formula	symmetry	case	functional	remark	result
sinoite (Si₂ON₂)	-	interstitial Al atom	r2SCAN with HSE06 band edges	a lower state may be missing; an unsure finite-size correction; the host's gap may be too narrow; the carriers probably lie mostly on the host's atoms	(2−/3−) defect level above the top of the valence band 5.84 eV; (2−/3−) defect level below the bottom of the conduction band 0.77 eV
ordered In₀.₁₂₅Al₀.₈₇₅N	#8	Ca on the In site, an ordered alloy	r2SCAN with HSE06 band edges + a polaron self-interaction correction	the host's gap may be too narrow; this method missed its lab check	(0/−) defect level above the top of the valence band 1.52 eV; (0/−) defect level below the bottom of the conduction band 3.01 eV
monoclinic HfO₂	#14	Br on the O site, on the O site with 3 Hf neighbours at a mean 2.08 Å, net spin 1 μB at charge +2 and 0 μB at charge +1	HSE06	it has rearranged away from the named sites; one charge is never the lowest (negative U)	(2+/+) defect level above the top of the valence band 0.66 eV; (2+/+) defect level below the bottom of the conduction band 5.06 eV
zinc-blende InP	#216	complex formed by N on the P site and an interstitial H atom, in its lowest form at each charge	HSE06	-	(+/0) defect level above the top of the valence band 1.30 eV; pressure derivative of the (+1/0) level position above the valence-band maximum -11 meV/GPa; d(E_C − E_T)/dp, +1/0 level 100 meV/GPa
alpha-GaN	-	interstitial Al atom	G0W0@r2SCAN + r2SCAN relaxation energies	a lower state may be missing; an unsure finite-size correction; the host's gap may be too narrow; not converged with the cell's size; not checked against measurements	(3+/+) defect level above the top of the valence band 2.49 eV
P on Te's site in free-standing monolayer 2H-MoTe2	-	-	r2SCAN+rVV10 + SOC	such values missed their lab check	(+/0) defect level above the top of the valence band -0.22 eV; (+/0) defect level below the bottom of the conduction band 1.26 eV; (+1/0) charge transition level relative to the vacuum level -5.17 eV; (0/−) defect level above the top of the valence band 0.42 eV; (0/−) defect level below the bottom of the conduction band 0.61 eV; (0/-1) charge transition level relative to the vacuum level -4.52 eV
S_i within the layer of freestanding monolayer WS₂ (2H phase) under a biaxial tensile strain of 2%	-	-	r2SCAN+rVV10 + SOC	the same atoms are lower as another defect; an unsure charge correction; such values missed their lab check	(0/2−) defect level above the top of the valence band 1.95 eV; (0/2−) defect level below the bottom of the conduction band -0.52 eV; (0/-2) charge transition level relative to the vacuum level -3.84 eV
B20 RuSi	-	interstitial F atom	HSE06	an unsure finite-size correction; a level near a band edge may be too shallow; a lower state may be missing; spin-orbit coupling matters here, and is left out; a less sure level; this method missed its lab check	(+/0) defect level above the top of the valence band 0.34 eV; (+/0) defect level below the bottom of the conduction band 0.41 eV
ordered Hf₀.₅Zr₀.₅O₂	#7	Co on the Hf site, net spin 4 μB at charge +1 and 5 μB at charge 0, in a metastable form at charge +1	HISS	the same atoms are lower as another defect; may be a broken-symmetry spin state; the host itself traps this carrier about as well; this method missed its lab check	(+/0) defect level above the top of the valence band 0.86 eV; (+/0) defect level below the bottom of the conduction band 5.63 eV
3R-MoS2	R3m	Ru on Mo's site	r2SCAN+rVV10 with HSE06 band edges	less sure for a partly filled d or f shell	(+/0) defect level above the top of the valence band 0.53 eV; (+/0) defect level below the bottom of the conduction band 0.90 eV
alpha-Al2O3	R-3c	interstitial Co, net spin 2 μB at charge +1 and 1 μB at charge 0	HISS	one charge is never the lowest (negative U); this method missed its lab check	(+/0) defect level above the top of the valence band 8.41 eV; (+/0) defect level below the bottom of the conduction band 1.04 eV
α-quartz SiO₂	#154	Pt on the Si site, net spin 2 μB at charge 0 and 1 μB at charge -1	HISS	this method missed its lab check	(0/−) defect level above the top of the valence band 3.78 eV; (0/−) defect level below the bottom of the conduction band 5.19 eV
oxygen interstitial defect in a-In-Zn-O, In/Zn = 1/3	-	at a site where it rests at charge 0 as a peroxide ion, with O bonded to Zn at 1.95 Å, In at 2.21 Å, and O bonded to Zn at 1.95 Å, Zn at 2.06 Å	r2SCAN	a learned potential made the glass; not checked against measurements, and a related check on crystals missed; one site in one model; includes a lasting rearrangement of the glass	(0/2−) defect level above the top of the valence band 0.81 eV
OH on Se's site in free-standing monolayer 2H-MoSe2	-	-	r2SCAN+rVV10 + SOC	depends on the cell's size; such values missed their lab check	(0/−) defect level above the top of the valence band 1.65 eV; (0/−) defect level below the bottom of the conduction band -0.18 eV; (0/-1) charge transition level relative to the vacuum level -3.83 eV
MgO	#225	interstitial Mn atom	r2SCAN with HSE06 band edges	a lower state may be missing; less sure for a partly filled d or f shell; the host's gap may be too narrow	(2+/+) defect level above the top of the valence band 3.19 eV; (2+/+) defect level below the bottom of the conduction band 3.35 eV; (+/0) defect level above the top of the valence band 5.58 eV; (+/0) defect level below the bottom of the conduction band 0.96 eV
cubic AlAs	-	complex formed by C on the As site and a missing As atom, in its lowest form at each charge	r2SCAN	not checked against measurements	(2+/0) defect level above the top of the valence band 0.35 eV; pressure derivative of the (+2/0) level position above the valence-band maximum -86 meV/GPa; d(E_C − E_T)/dp, +2/0 level 66 meV/GPa
wurtzite InN	P63mc	Cl on N's site	HSE06 + a hydrogenic model with r2SCAN's band mass	an unsure finite-size correction; this method missed its lab check	(2+/+) defect level above the top of the valence band 0.66 eV; (2+/+) defect level below the bottom of the conduction band 0.02 eV; (+/0) defect level above the top of the valence band 0.68 eV; (+/0) defect level below the bottom of the conduction band 0.00 eV
rutile TiO₂	#136	K on the Ti site	r2SCAN with HSE06 band edges	the host's gap is unsure; the carriers probably lie mostly on the host's atoms	(+/−) defect level above the top of the valence band 0.55 eV; (+/−) defect level below the bottom of the conduction band 2.83 eV; (−/3−) defect level above the top of the valence band 1.02 eV; (−/3−) defect level below the bottom of the conduction band 2.35 eV
C	Fd-3m	Hf on C's site	HSE06	spin-orbit coupling matters here, and is left out; less sure for a partly filled d or f shell; the host's gap may be too narrow	(+/0) defect level above the top of the valence band 0.50 eV; (+/0) defect level below the bottom of the conduction band 4.80 eV
wurtzite CdS	#186	Ti on the Cd site	DD-RSH-CAM	less sure for a partly filled d or f shell; this method missed its lab check	(2+/+) defect level above the top of the valence band 0.82 eV; (2+/+) defect level below the bottom of the conduction band 1.99 eV; (+/0) defect level above the top of the valence band 2.15 eV; (+/0) defect level below the bottom of the conduction band 0.66 eV
added Cu atom in a-Ga₂O₃	-	mean over cells' lowest sites	HSE06 on r2SCAN geometries	not checked against measurements; a learned potential made the glass	(2+/+) defect level above the top of the valence band 2.73 eV
Au_Pd point defect in a free-standing Cairo-pentagonal PdS₂ monolayer	-	-	rev-vdW-DF2	such values missed their lab check	(+/0) defect level above the top of the valence band 0.39 eV; (+/0) defect level below the bottom of the conduction band 0.91 eV; (+1/0) charge transition level relative to the vacuum level -5.39 eV; (0/−) defect level above the top of the valence band 1.62 eV; (0/−) defect level below the bottom of the conduction band -0.32 eV; (0/-1) charge transition level relative to the vacuum level -4.16 eV
4H-SiC	-	complex formed by an interstitial F atom and an interstitial F atom, in its lowest form at each charge	r2SCAN	the pair may not be bound; not checked against measurements	(0/2−) defect level above the top of the valence band 1.58 eV; pressure derivative of the (0/-2) level position above the valence-band maximum 3 meV/GPa; d(E_C − E_T)/dp, 0/-2 level -1 meV/GPa
zinc-blende SiGe	F-43m	Co on Si's site, an ordered alloy, in its lowest form at each charge	HSE06	not checked against measurements	(0/−) defect level above the top of the valence band 0.33 eV; pressure derivative of the (0/-1) level position above the valence-band maximum 7 meV/GPa; d(E_C − E_T)/dp, 0/-1 level -24 meV/GPa
wurtzite CdSe	P63mc	P on Se's site	HSE06	spin-orbit coupling matters here, and is left out; a charge may not be stable; a lower state may be missing; not checked against measurements	(3+/+) defect level above the top of the valence band 0.16 eV; (3+/+) defect level below the bottom of the conduction band 1.43 eV
A-La₂O₃	-	Nb on the La site	HSE06	less sure for a partly filled d or f shell; r2SCAN misplaces the host's 4f levels; the host's gap may be too narrow	(2+/+) defect level above the top of the valence band 3.81 eV; (2+/+) defect level below the bottom of the conduction band 1.46 eV; (+/−) defect level above the top of the valence band 4.28 eV; (+/−) defect level below the bottom of the conduction band 1.00 eV
B-Ta₂O₅	-	Ce on the Ta site	DD-RSH-CAM	less sure for a partly filled d or f shell; not checked against measurements	(+/−) defect level above the top of the valence band 1.70 eV; (+/−) defect level below the bottom of the conduction band 3.96 eV; (−/2−) defect level above the top of the valence band 4.44 eV; (−/2−) defect level below the bottom of the conduction band 1.22 eV
ZrSiO₄	#141	interstitial K atom	DD-RSH-CAM	a lower state may be missing; the carriers may be the host's own; this method missed its lab check	(+/0) defect level above the top of the valence band 6.31 eV; (+/0) defect level below the bottom of the conduction band 1.67 eV
wurtzite BeO	P63mc	interstitial Ru	HSE06	a lower state may be missing; less sure for a partly filled d or f shell; a charge may not be stable; the carriers may be the host's own; the host's gap may be too narrow; this method missed its lab check	(4+/3+) defect level above the top of the valence band 0.27 eV; (4+/3+) defect level below the bottom of the conduction band 9.30 eV
Sn on Ge's site in free-standing monolayer GeS (puckered)	-	-	HSE06	the defect holds the carrier little better than the perfect sheet does; such values missed their lab check	(0/−) defect level above the top of the valence band 2.79 eV; (0/−) defect level below the bottom of the conduction band -0.33 eV; (0/-1) charge transition level relative to the vacuum level -2.80 eV; (−/2−) defect level above the top of the valence band 2.90 eV; (−/2−) defect level below the bottom of the conduction band -0.44 eV; (-1/-2) charge transition level relative to the vacuum level -2.69 eV
tetragonal ZrO₂	-	Se on the O site	HSE06	the host's gap may be too narrow	(2+/0) defect level above the top of the valence band 2.78 eV; (2+/0) defect level below the bottom of the conduction band 2.95 eV
freestanding 1T-SnSe₂ monolayer with one O adatom	-	-	rev-vdW-DF2	the same atoms are lower as another defect; such values missed their lab check	(2+/0) defect level above the top of the valence band -0.31 eV; (2+/0) defect level below the bottom of the conduction band 1.03 eV; (+2/0) charge transition level relative to the vacuum level -6.49 eV